Simulation summary

evGW@r2SCAN predicts that C6H6O7 (space group P212121) (at 2 GPa) has a calculated smallest direct gap of 8.777 eV.